Simulation summary

Within r2SCAN meta-GGA, rhombohedral K3TeO3F3 (space group R3) (remark: doubtful: two programs disagree under PBEsol) is found to have a volume of 17 Å³ per atom.
orthorhombic AgTlMnTe2 (space group F222) (at 2 GPa) was studied in HSE06 hybrid DFT, where its longest distance from Te to its first shell of neighbours equals 2.804 Å and its change in volume equals -6.259 %.
rhombohedral Cr4Mo (space group R-3m) was studied in PET-OMat-S (machine-learned potential), where its volume equals 12 Å³ per atom.
Within HSE06 hybrid DFT, PbCdSn2TeSe3 (space group Fmmm) (remark: doubtful: it includes the strain energy of another functional's geometry) is found to have a formation energy of -0.4 eV per atom.
monoclinic Pb4Sn3S6Se (space group Cm) (+2% uniaxial strain along [010]) was studied in r2SCAN meta-GGA, where its volume equals 27 Å³ per atom.
Within r2SCAN meta-GGA, tetragonal WCrO6 (space group P4/nmm) (at 5 GPa) is found to have a lattice constant a of 5.088 Å, a lattice constant c of 8.032 Å, a density of 5.301 g/cm³, a mean distance to the nearest neighbour of 1.749 Å, a shortest distance from O to its first shell of neighbours of 1.607 Å and a longest distance from O to its first shell of neighbours of 1.852 Å.
Within r2SCAN meta-GGA, MoRu12 (space group Im-3) (-0.75% biaxial strain in the (001) plane) is found to have a density of states within about 0.4 eV of the Fermi level of 1.066 states/eV per atom, an energy relative to the unstrained cell of 2.893 meV/atom and a mean in-plane stress, positive in tension of -4.178 GPa.
Within r2SCAN meta-GGA, Ge2Sn2S3Te (space group Cm) (remark: doubtful: it includes the strain energy of another functional's geometry) is found to have a formation energy of -0.2 eV per atom.